Relaxed structures from a DFT study of Bi on Si's site next to Zn on Si's site in Si (Fd-3m)

They can include metastable forms and reference structures, such as a clean host or a free molecule. Learned potentials proposed many of the starting structures, and made any amorphous part.

A periodic cell (BiSi254Zn, charge -1), relaxed in DD-r2SCAN (8.5% exact exchange):
256
Lattice="-10.8755 10.8755 10.8755 10.8755 -10.8755 10.8755 10.8755 10.8755 -10.8755" pbc="T T T"
Si 10.878 8.159 -8.156
Si 9.514 6.799 -6.8
Si 9.508 12.234 -6.808
Si 10.863 10.879 -5.452
Si 5.441 5.452 -5.426
Si 8.149 8.158 -5.445
Si 5.437 10.875 -5.438
Si 8.157 13.592 -5.437
Si 5.44 16.286 -5.41
Si 4.08 4.094 -4.066
Si 9.515 4.078 -4.079
Si 6.795 6.808 -4.071
Si 12.234 6.797 -4.083
Si 4.076 9.517 -4.078
Si 9.503 9.519 -4.094
Si 6.797 12.233 -4.077
Si 4.078 14.936 -4.061
Si 5.437 2.719 -2.72
Si 16.313 2.72 -2.719
Si 2.72 5.445 -2.711
Si 8.153 5.437 -2.72
Si 13.594 5.418 -2.739
Si 5.436 8.163 -2.713
Si 10.855 8.157 -2.739
Si 8.157 10.876 -2.719
Si 5.438 13.584 -2.708
Si 2.718 16.31 -2.716
Si 4.081 1.358 -1.36
Si 9.514 1.358 -1.36
Si 14.957 1.36 -1.358
Si 1.369 4.071 -1.358
Si 6.795 4.077 -1.36
Si 12.233 4.075 -1.363
Si 4.077 6.803 -1.354
Si 9.512 6.796 -1.363
Si 14.96 6.774 -1.397
Si 6.797 9.519 -1.358
Si 12.211 9.523 -1.397
Si 4.075 12.23 -1.355
Si 13.475 8.038 -0.096
Si 0 0 0.001
Si 5.437 0 0.001
Si 10.875 -0.001 0
Si 16.313 0 0
Si 2.725 2.714 0.001
Si 8.145 2.708 -0.001
Si 13.593 2.718 -0.001
Si 0.014 5.426 -0.004
Si 5.436 5.438 0
Si 10.848 5.41 -0.002
Si 2.715 8.16 0.001
Si 8.155 8.155 -0.001
Si 5.437 10.876 0
Si 2.715 13.594 0.001
Si 0.022 16.336 0.002
Si 4.082 -1.355 1.362
Si 9.515 -1.358 1.361
Si 1.365 1.354 1.36
Si 6.792 1.355 1.363
Si 12.234 1.359 1.359
Si 17.671 1.36 1.356
Si -1.344 4.066 1.357
Si 4.079 4.078 1.361
Si 9.498 4.061 1.359
Si 14.955 4.074 1.358
Si 1.358 6.798 1.359
Si 6.796 6.797 1.359
Si 12.193 6.756 1.364
Si 4.076 9.521 1.355
Si 9.512 9.518 1.358
Si 1.354 12.235 1.358
Si 6.797 12.233 1.356
Si -1.33 14.984 1.352
Si 4.076 14.954 1.358
Si 1.374 17.687 1.359
Si -1.36 20.39 1.358
Si 5.437 -2.715 2.722
Si 2.722 0 2.722
Si 8.156 -0.001 2.722
Si 13.603 -0.001 2.71
Si 19.026 -0.001 2.712
Si 0.007 2.712 2.718
Si 5.436 2.719 2.722
Si 10.872 2.716 2.719
Si 16.314 2.717 2.72
Si -2.699 5.418 2.719
Si 2.718 5.44 2.717
Si 8.153 5.435 2.719
Si 13.594 5.429 2.719
Si -0.004 8.162 2.714
Si 5.437 8.166 2.71
Si 10.866 8.157 2.719
Si -2.704 10.9 2.725
Si 2.715 10.875 2.715
Si 8.155 10.877 2.72
Si -0.001 13.598 2.719
Si 5.436 13.589 2.712
Si -2.716 16.312 2.719
Si 2.72 16.316 2.719
Si 4.078 -4.078 4.079
Si 9.514 -4.076 4.077
Si 14.953 -4.079 4.078
Si 1.359 -1.359 4.079
Si 6.797 -1.358 4.083
Si 12.249 -1.359 4.064
Si 17.667 -1.36 4.072
Si 4.079 1.36 4.083
Si 9.515 1.36 4.081
Si 14.954 1.359 4.078
Si -4.076 4.075 4.08
Si 1.361 4.077 4.077
Si 6.797 4.078 4.081
Si 12.232 4.075 4.081
Si -1.355 6.797 4.078
Si 4.078 6.812 4.064
Si 9.512 6.795 4.081
Si 14.949 6.756 4.12
Si -4.041 9.523 4.102
Si 1.358 9.516 4.078
Si 6.796 9.516 4.078
Si 12.193 9.512 4.12
Si -1.344 12.229 4.093
Si 4.077 12.229 4.072
Si 6.795 14.946 4.068
Si -4.084 14.97 4.093
Si 1.36 14.953 4.076
Si 10.875 -5.435 5.438
Si 2.724 -2.714 5.442
Si 8.16 -2.719 5.439
Si 13.596 -2.719 5.435
Si 5.439 0.002 5.445
Si 10.897 -0.001 5.415
Si 2.718 2.722 5.439
Si 8.149 2.712 5.445
Si 13.594 2.716 5.441
Si 0.002 5.438 5.438
Si 10.872 5.435 5.441
Si 5.436 5.46 5.415
Si 2.718 8.159 5.435
Si 8.153 8.156 5.441
Si 0.014 10.879 5.45
Si 5.436 10.875 5.438
Si -2.717 13.597 5.435
Si 2.72 13.587 5.43
Si 8.153 13.595 5.438
Si -0.001 16.313 5.435
Si 5.441 16.302 5.423
Si -2.699 8.157 5.457
Si 10.848 10.878 5.465
Si 9.515 -6.797 6.797
Si 6.791 -4.093 6.782
Si 12.236 -4.076 6.799
Si 4.08 -1.357 6.806
Si 9.546 -1.352 6.767
Si 1.344 1.354 6.782
Si 6.794 1.357 6.814
Si 12.232 1.36 6.798
Si -1.359 4.078 6.797
Si 4.085 4.108 6.767
Si 9.512 4.075 6.801
Si -4.076 6.796 6.801
Si 1.361 6.799 6.799
Si 6.797 6.795 6.798
Si 12.232 6.795 6.8
Si -6.796 9.518 6.801
Si -1.344 9.519 6.81
Si 4.079 9.515 6.798
Si 9.498 9.516 6.815
Si -4.077 12.236 6.794
Si 1.369 12.234 6.805
Si 6.795 12.235 6.799
Si 4.08 14.941 6.781
Si 5.461 -2.725 8.141
Si 2.712 0.024 8.141
Si 8.184 -0.03 8.129
Si 5.407 2.747 8.129
Si 10.875 -8.156 8.159
Si 8.158 -5.435 8.155
Si 10.874 -2.719 8.153
Si 13.591 -0.001 8.157
Si 0.002 2.721 8.155
Si 10.868 2.712 8.163
Si -2.719 5.437 8.159
Si 2.718 5.437 8.153
Si 8.149 5.43 8.163
Si -5.437 8.155 8.158
Si 0.007 8.158 8.164
Si 5.436 8.154 8.157
Si 10.872 8.156 8.16
Si -8.158 10.877 8.158
Si -2.719 10.876 8.155
Si 2.725 10.875 8.162
Si 8.145 10.876 8.168
Si -0.001 13.592 8.156
Si 9.514 -9.516 9.518
Si 6.798 -6.794 9.515
Si 9.531 -4.093 9.522
Si 6.846 -1.393 9.466
Si 12.229 -1.358 9.516
Si -1.357 1.361 9.515
Si 4.044 1.409 9.466
Si 9.499 1.357 9.519
Si -4.079 4.077 9.518
Si 1.344 4.094 9.522
Si 6.794 4.062 9.519
Si 12.232 4.078 9.516
Si -6.798 6.797 9.517
Si -1.367 6.808 9.518
Si 4.079 6.792 9.516
Si 9.515 6.795 9.516
Si -9.517 9.516 9.517
Si -4.081 9.519 9.516
Si 1.365 9.516 9.522
Si 6.792 9.513 9.521
Zn 5.712 0.275 10.6
Si 8.156 -8.155 10.876
Si 5.436 -5.437 10.877
Si 8.171 -2.725 10.851
Si 0.001 -0.001 10.877
Si 10.868 0.002 10.873
Si -2.718 2.719 10.876
Si 2.712 2.734 10.851
Si 8.184 2.747 10.906
Si -5.439 5.438 10.876
Si 5.439 5.431 10.873
Si -0.012 5.452 10.872
Si -8.148 8.166 10.876
Si -2.725 8.163 10.877
Si 2.722 8.153 10.876
Si 8.156 8.154 10.876
Bi 4.184 -1.253 12.129
Si 6.835 -4.102 12.228
Si 9.506 -1.357 12.232
Si 1.335 1.397 12.228
Si -1.372 4.094 12.233
Si 4.08 4.069 12.232
Si -4.085 6.803 12.235
Si 1.359 6.796 12.235
Si 6.797 6.792 12.234
Si 4.082 9.514 12.231
Si 6.846 1.409 12.268
Si -0.02 2.739 13.594
Si 5.461 2.734 13.601
Si -2.727 5.445 13.593
Si 2.724 5.434 13.589
Si 0.002 8.156 13.592
Si 5.437 8.153 13.591
Si 5.533 -2.837 13.713
Si 2.6 0.096 13.713
Si -1.364 1.363 14.955
Si 4.085 1.397 14.978
Si 1.359 4.083 14.954
Si 2.718 -2.719 16.322
Si 5.436 -0.001 16.312
Si 2.719 2.739 16.333
Si 1.358 1.363 17.677

A periodic cell (BiSi254Zn, net moment 1 μB), relaxed in r2SCAN:
256
Lattice="-10.8885 10.8885 10.8885 10.8885 -10.8885 10.8885 10.8885 10.8885 -10.8885" pbc="T T T"
Si 10.888 8.167 -8.169
Si 9.525 6.807 -6.807
Si 12.245 9.528 -6.81
Si 9.515 12.249 -6.82
Si 6.806 14.967 -6.802
Si 8.156 8.166 -5.454
Si 13.608 8.166 -5.45
Si 10.869 10.89 -5.466
Si 5.445 5.449 -5.44
Si 5.443 10.888 -5.445
Si 8.166 13.607 -5.444
Si 5.447 16.304 -5.414
Si 4.085 4.097 -4.072
Si 9.528 4.084 -4.082
Si 6.804 6.809 -4.082
Si 12.246 6.805 -4.09
Si 4.083 9.527 -4.085
Si 9.51 9.53 -4.101
Si 6.804 12.248 -4.083
Si 4.083 14.954 -4.064
Si 5.443 2.723 -2.721
Si 16.332 2.722 -2.722
Si 8.162 5.442 -2.723
Si 13.605 5.422 -2.745
Si 2.721 5.453 -2.715
Si 5.443 8.169 -2.721
Si 10.862 8.164 -2.747
Si 2.722 10.888 -2.723
Si 8.164 10.888 -2.724
Si 5.445 13.6 -2.711
Si 2.724 16.331 -2.719
Si 4.083 1.362 -1.361
Si 9.526 1.359 -1.36
Si 14.975 1.361 -1.358
Si 20.413 1.361 -1.36
Si 1.364 4.082 -1.361
Si 6.803 4.082 -1.361
Si 12.246 4.079 -1.362
Si 4.084 6.81 -1.357
Si 9.52 6.803 -1.364
Si 14.969 6.775 -1.391
Si 1.362 9.53 -1.36
Si 6.804 9.529 -1.361
Si 12.215 9.532 -1.401
Si 4.082 12.245 -1.357
Si 1.363 14.974 -1.36
Si 6.804 14.97 -1.359
Si 13.477 8.044 -0.098
Si -0.002 0 0
Si 5.443 0.001 0
Si 10.889 -0.001 0
Si 16.33 -0.001 0.002
Si 2.723 2.721 0.002
Si 8.155 2.711 -0.001
Si 13.609 2.72 -0.001
Si 0.006 5.442 0.003
Si 5.443 5.444 0
Si 10.858 5.416 -0.003
Si 16.328 5.443 0.004
Si 2.722 8.169 0.001
Si 8.162 8.165 -0.002
Si 0.001 10.893 0
Si 5.444 10.889 0
Si 10.882 10.885 0
Si 2.722 13.611 0
Si 0.025 16.357 0
Si 4.087 -1.356 1.361
Si 9.528 -1.362 1.361
Si 1.365 1.356 1.36
Si 6.8 1.356 1.362
Si 12.249 1.36 1.361
Si 17.69 1.361 1.357
Si -1.348 4.07 1.359
Si 4.084 4.083 1.361
Si 9.508 4.065 1.361
Si 14.97 4.078 1.362
Si 1.364 6.806 1.361
Si 6.803 6.806 1.36
Si 12.201 6.761 1.37
Si -1.352 9.533 1.369
Si 4.083 9.532 1.357
Si 9.519 9.529 1.361
Si 1.362 12.252 1.363
Si 6.805 12.25 1.361
Si -1.323 15.008 1.36
Si 4.083 14.972 1.36
Si 1.376 17.71 1.361
Si 5.443 -2.719 2.722
Si 2.724 -0.001 2.722
Si 8.167 -0.001 2.721
Si 13.615 0.001 2.717
Si 19.047 -0.002 2.714
Si 0.006 2.715 2.72
Si 5.443 2.722 2.722
Si 10.887 2.721 2.72
Si 16.333 2.72 2.723
Si -2.7 5.422 2.727
Si 2.724 5.446 2.72
Si 8.163 5.443 2.72
Si 13.609 5.436 2.723
Si 0.005 8.166 2.725
Si 5.444 8.176 2.713
Si 10.874 8.166 2.724
Si 2.722 10.887 2.72
Si 8.162 10.89 2.725
Si 0.003 13.614 2.724
Si 5.442 13.61 2.721
Si -2.72 16.333 2.721
Si 2.723 16.334 2.72
Si -2.686 10.901 2.752
Si 9.526 -4.08 4.083
Si 6.804 -1.358 4.082
Si 12.258 -1.363 4.074
Si 17.686 -1.362 4.076
Si 4.081 1.363 4.082
Si 9.528 1.362 4.081
Si 14.971 1.36 4.083
Si 1.361 4.083 4.079
Si 6.804 4.086 4.081
Si 12.246 4.08 4.086
Si -1.355 6.805 4.086
Si 4.083 6.821 4.067
Si 9.521 6.802 4.087
Si 14.962 6.761 4.131
Si -4.044 9.531 4.117
Si 1.365 9.528 4.087
Si 6.804 9.528 4.084
Si 12.205 9.517 4.127
Si -1.333 12.249 4.11
Si 4.084 12.245 4.079
Si -4.083 14.975 4.089
Si 1.365 14.972 4.083
Si 10.886 -5.44 5.446
Si 8.164 -2.716 5.446
Si 13.611 -2.723 5.442
Si 5.444 0.004 5.443
Si 10.904 0.005 5.429
Si 2.72 2.726 5.44
Si 8.166 2.724 5.441
Si 13.612 2.721 5.445
Si 0.004 5.443 5.446
Si 10.886 5.443 5.446
Si 5.444 5.469 5.419
Si 2.725 8.167 5.444
Si 8.162 8.166 5.448
Si 5.443 10.888 5.445
Si -2.719 13.611 5.446
Si 2.723 13.603 5.438
Si -0.002 16.331 5.44
Si 5.441 16.33 5.438
Si -2.698 8.163 5.471
Si 13.609 8.166 5.458
Si -5.445 10.885 5.451
Si 0.021 10.889 5.463
Si 10.859 10.892 5.473
Si 9.525 -6.802 6.807
Si 6.802 -4.086 6.799
Si 12.249 -4.08 6.806
Si 4.074 -1.355 6.796
Si 9.549 -1.356 6.783
Si 1.333 1.36 6.777
Si 6.799 1.372 6.802
Si 12.252 1.362 6.805
Si -1.363 4.084 6.804
Si 4.084 4.119 6.767
Si 9.525 4.082 6.807
Si -4.081 6.803 6.812
Si 1.363 6.807 6.807
Si 6.804 6.804 6.806
Si 12.245 6.802 6.811
Si -6.806 9.529 6.813
Si -1.343 9.53 6.822
Si 4.085 9.526 6.807
Si 9.509 9.526 6.824
Si 1.375 12.249 6.817
Si 6.803 12.249 6.807
Si -4.082 12.251 6.806
Si 4.085 14.959 6.792
Si 2.692 0.013 8.13
Si 8.19 0.01 8.142
Si 5.42 2.761 8.124
Si 10.885 -8.163 8.17
Si 8.161 -5.437 8.171
Si 5.435 -2.715 8.16
Si 10.886 -2.716 8.168
Si -0.002 2.722 8.163
Si 10.891 2.724 8.167
Si -2.721 5.442 8.171
Si 2.722 5.444 8.163
Si 8.161 5.439 8.171
Si -5.443 8.165 8.17
Si 0.009 8.166 8.176
Si 5.443 8.164 8.168
Si 10.884 8.166 8.17
Si -8.17 10.89 8.17
Si -2.721 10.888 8.168
Si 2.73 10.887 8.174
Si 8.154 10.889 8.178
Si -0.001 13.607 8.166
Si 4.046 1.399 9.423
Si 6.804 -6.804 9.528
Si 9.534 -4.086 9.531
Si 6.877 -1.399 9.456
Si -1.363 1.363 9.525
Si 9.531 1.372 9.533
Si 1.355 4.086 9.527
Si 6.804 4.07 9.529
Si -6.805 6.806 9.529
Si -1.363 6.809 9.528
Si 4.084 6.801 9.528
Si 9.526 6.804 9.528
Si -9.529 9.528 9.529
Si -4.084 9.529 9.528
Si 1.368 9.527 9.534
Si 6.799 9.524 9.534
Zn 5.692 0.313 10.641
Si 8.165 -8.166 10.889
Si 8.172 -2.715 10.897
Si -2.723 2.723 10.889
Si 2.728 2.719 10.866
Si 8.208 2.761 10.912
Si -5.445 5.444 10.889
Si -0.005 5.449 10.887
Si 5.447 5.439 10.885
Si -8.157 8.176 10.888
Si -2.724 8.169 10.889
Si 2.725 8.163 10.891
Si 8.165 8.164 10.889
Bi 4.189 -1.269 12.143
Si 1.338 1.39 12.238
Si -1.373 4.097 12.247
Si 4.092 4.067 12.24
Si -4.088 6.81 12.248
Si 1.364 6.8 12.249
Si 6.804 6.801 12.249
Si 4.084 9.525 12.249
Si 9.525 9.526 12.247
Si 6.835 -4.113 12.252
Si 6.909 1.399 12.286
Si -0.019 2.741 13.611
Si 5.466 2.719 13.604
Si 2.729 5.435 13.604
Si -2.73 5.453 13.611
Si 0.002 8.165 13.609
Si 5.442 8.163 13.607
Si 5.542 -2.845 13.744
Si 2.597 0.095 13.735
Si -1.365 1.364 14.973
Si 4.094 1.39 14.994
Si -4.084 4.082 14.968
Si 1.362 4.086 14.97
Si -6.806 6.806 14.968
Si 4.083 6.8 14.969
Si -2.726 2.725 16.335
Si 2.721 2.741 16.351
Si 1.359 1.364 17.698

A periodic cell (BiSi254Zn, charge -1), relaxed in r2SCAN:
256
Lattice="-10.8885 10.8885 10.8885 10.8885 -10.8885 10.8885 10.8885 10.8885 -10.8885" pbc="T T T"
Si 10.891 8.168 -8.166
Si 9.525 6.807 -6.808
Si 9.519 12.248 -6.816
Si 8.158 8.168 -5.452
Si 10.876 10.892 -5.459
Si 5.447 5.459 -5.433
Si 5.443 10.888 -5.444
Si 8.167 13.608 -5.444
Si 5.446 16.305 -5.417
Si 4.085 4.1 -4.07
Si 9.527 4.083 -4.084
Si 6.803 6.816 -4.076
Si 12.249 6.805 -4.088
Si 4.081 9.528 -4.083
Si 9.514 9.53 -4.1
Si 6.805 12.248 -4.082
Si 4.083 14.954 -4.066
Si 5.444 2.722 -2.723
Si 16.332 2.723 -2.722
Si 8.163 5.444 -2.723
Si 13.61 5.424 -2.743
Si 2.723 5.452 -2.714
Si 5.443 8.173 -2.717
Si 10.868 8.167 -2.743
Si 8.167 10.889 -2.722
Si 5.444 13.6 -2.711
Si 2.721 16.329 -2.719
Si 4.086 1.359 -1.361
Si 9.526 1.359 -1.361
Si 14.974 1.361 -1.359
Si 1.371 4.076 -1.359
Si 6.803 4.082 -1.361
Si 12.248 4.079 -1.364
Si 4.082 6.812 -1.355
Si 9.523 6.804 -1.364
Si 14.978 6.781 -1.399
Si 6.805 9.531 -1.359
Si 12.225 9.534 -1.399
Si 4.079 12.245 -1.356
Si 13.491 8.047 -0.098
Si 0 0 0.001
Si 5.444 0 0.001
Si 10.888 -0.001 0
Si 16.332 0 0
Si 2.728 2.717 0.001
Si 8.155 2.711 -0.001
Si 13.609 2.721 -0.001
Si 0.014 5.433 -0.004
Si 5.443 5.444 0
Si 10.861 5.417 -0.002
Si 2.718 8.17 0.001
Si 8.164 8.165 -0.001
Si 5.443 10.889 0
Si 2.719 13.61 0.001
Si 0.022 16.355 0.002
Si 4.087 -1.356 1.363
Si 9.526 -1.36 1.363
Si 1.367 1.355 1.362
Si 6.8 1.356 1.364
Si 12.249 1.361 1.361
Si 17.692 1.361 1.358
Si -1.345 4.07 1.359
Si 4.084 4.083 1.363
Si 9.509 4.066 1.361
Si 14.973 4.079 1.359
Si 1.359 6.806 1.361
Si 6.804 6.805 1.361
Si 12.208 6.764 1.365
Si 4.081 9.532 1.357
Si 9.523 9.529 1.359
Si 1.355 12.25 1.36
Si 6.805 12.248 1.358
Si -1.332 15.002 1.354
Si 4.081 14.971 1.36
Si 1.375 17.709 1.361
Si -1.362 20.414 1.36
Si 5.443 -2.718 2.726
Si 2.725 -0.001 2.726
Si 8.166 -0.001 2.725
Si 13.62 -0.001 2.713
Si 19.049 -0.001 2.716
Si 0.007 2.715 2.721
Si 5.443 2.722 2.725
Si 10.885 2.719 2.723
Si 16.333 2.721 2.723
Si -2.702 5.424 2.722
Si 2.721 5.447 2.72
Si 8.163 5.441 2.723
Si 13.61 5.436 2.722
Si -0.005 8.172 2.717
Si 5.443 8.176 2.713
Si 10.879 8.166 2.722
Si -2.708 10.912 2.728
Si 2.718 10.888 2.718
Si 8.164 10.89 2.723
Si -0.002 13.614 2.722
Si 5.443 13.605 2.716
Si -2.719 16.332 2.722
Si 2.724 16.335 2.723
Si 4.083 -4.083 4.084
Si 9.525 -4.081 4.082
Si 14.971 -4.084 4.083
Si 1.361 -1.361 4.084
Si 6.805 -1.36 4.088
Si 12.264 -1.361 4.069
Si 17.687 -1.361 4.077
Si 4.084 1.361 4.088
Si 9.527 1.361 4.086
Si 14.971 1.361 4.083
Si -4.081 4.079 4.085
Si 1.363 4.082 4.082
Si 6.805 4.083 4.086
Si 12.247 4.08 4.086
Si -1.357 6.805 4.083
Si 4.083 6.82 4.069
Si 9.524 6.803 4.086
Si 14.967 6.764 4.124
Si -4.046 9.534 4.108
Si 1.359 9.528 4.083
Si 6.804 9.528 4.083
Si 12.208 9.523 4.124
Si -1.346 12.244 4.098
Si 4.082 12.244 4.077
Si -4.089 14.987 4.098
Si 1.362 14.97 4.081
Si 6.803 14.964 4.073
Si 10.888 -5.441 5.444
Si 2.727 -2.717 5.448
Si 8.169 -2.722 5.445
Si 13.612 -2.722 5.442
Si 10.91 -0.002 5.422
Si 2.721 2.726 5.445
Si 13.61 2.719 5.448
Si 0.002 5.444 5.444
Si 10.885 5.441 5.447
Si 5.442 5.467 5.422
Si 2.721 8.168 5.442
Si 8.163 8.166 5.448
Si 5.443 10.888 5.444
Si -2.721 13.613 5.441
Si 2.723 13.603 5.437
Si 8.163 13.611 5.445
Si -0.001 16.333 5.441
Si 5.447 16.321 5.43
Si 5.446 0.002 5.452
Si 8.159 2.715 5.452
Si -2.702 8.167 5.464
Si 0.014 10.892 5.456
Si 10.861 10.891 5.472
Si 9.527 -6.805 6.806
Si 6.799 -4.098 6.79
Si 12.25 -4.081 6.807
Si 4.085 -1.359 6.814
Si 9.557 -1.354 6.775
Si 1.346 1.355 6.79
Si 6.802 1.359 6.822
Si 12.247 1.361 6.806
Si -1.361 4.083 6.806
Si 4.09 4.113 6.775
Si 9.523 4.079 6.809
Si -4.081 6.804 6.809
Si 1.363 6.807 6.807
Si 6.805 6.803 6.806
Si 12.247 6.803 6.808
Si -6.804 9.529 6.809
Si -1.345 9.53 6.818
Si 4.084 9.526 6.806
Si 9.509 9.528 6.823
Si 1.371 12.248 6.813
Si 6.803 12.25 6.807
Si -4.082 12.251 6.802
Si 4.085 14.959 6.789
Si 8.193 -0.03 8.139
Si 5.414 2.75 8.139
Si 10.888 -8.166 8.169
Si 8.168 -5.441 8.164
Si 5.467 -2.728 8.152
Si 10.887 -2.722 8.163
Si 2.716 0.024 8.152
Si 13.607 -0.001 8.167
Si 0.002 2.724 8.164
Si 10.881 2.715 8.173
Si -2.722 5.444 8.169
Si 2.721 5.443 8.163
Si 8.159 5.437 8.173
Si -5.444 8.165 8.168
Si 0.007 8.168 8.174
Si 5.443 8.163 8.167
Si 10.885 8.166 8.169
Si -8.168 10.89 8.168
Si -2.723 10.889 8.165
Si 2.728 10.888 8.172
Si 8.155 10.889 8.177
Si -0.001 13.608 8.166
Si 9.526 -9.527 9.529
Si 6.806 -6.802 9.526
Si 9.542 -4.098 9.533
Si 6.854 -1.393 9.479
Si 12.244 -1.36 9.528
Si -1.359 1.362 9.526
Si 4.051 1.41 9.479
Si 9.51 1.359 9.53
Si -4.084 4.082 9.529
Si 1.346 4.098 9.533
Si 6.802 4.067 9.53
Si 12.247 4.083 9.527
Si -6.806 6.805 9.528
Si -1.369 6.816 9.529
Si 4.084 6.8 9.528
Si 9.527 6.803 9.527
Si -9.528 9.528 9.528
Si -4.085 9.531 9.527
Si 1.367 9.527 9.533
Si 6.8 9.524 9.532
Zn 5.725 0.281 10.607
Si 8.166 -8.165 10.889
Si 5.442 -5.443 10.89
Si 8.181 -2.728 10.865
Si 0 -0.001 10.89
Si 10.881 0.002 10.886
Si -2.721 2.722 10.889
Si 2.716 2.737 10.865
Si 8.193 2.75 10.918
Si -5.445 5.444 10.889
Si 5.446 5.437 10.886
Si -0.012 5.459 10.885
Si -8.157 8.176 10.889
Si -2.728 8.173 10.889
Si 2.725 8.163 10.889
Si 8.166 8.163 10.889
Bi 4.195 -1.249 12.138
Si 6.843 -4.108 12.243
Si 9.518 -1.359 12.247
Si 1.336 1.399 12.243
Si -1.374 4.1 12.247
Si 4.085 4.074 12.247
Si 1.361 6.804 12.25
Si 6.805 6.8 12.248
Si 4.087 9.525 12.245
Si 6.854 1.41 12.282
Si -4.09 6.812 12.25
Si -0.021 2.743 13.61
Si 5.467 2.737 13.617
Si 2.727 5.44 13.606
Si -2.73 5.452 13.609
Si 0.002 8.166 13.609
Si 5.443 8.163 13.607
Si 5.541 -2.841 13.73
Si 2.602 0.098 13.73
Si -1.365 1.364 14.973
Si 4.089 1.399 14.996
Si 1.36 4.088 14.972
Si 2.722 -2.722 16.341
Si 5.442 -0.001 16.332
Si 2.722 2.743 16.353
Si 1.359 1.364 17.698
